crystal & space group & case & method & work function [eV] \\
\hline
TiPdZn2 & F-43m & (110) surface, 8.6 Å film & PBEsol & 4.40 \\
Pd$_{8}$In(110) surface & I4/mmm, #139 & 5.9 Å thick layer & PBEsol & 5.08 \\
TiZnGa(11$\bar{2}$0) surface & P$\bar{6}$m2, #187 & 4.2 Å thick layer & r2SCAN+SOC & 4.74 \\
Ca$_{2}$Pd$_{2}$In$_{3}$ & - & (110)-oriented slab, thickness ≈ 8 Å, indices referred to the ordered cell, Ba substituted for the outermost Ca & r2SCAN & 2.24 \\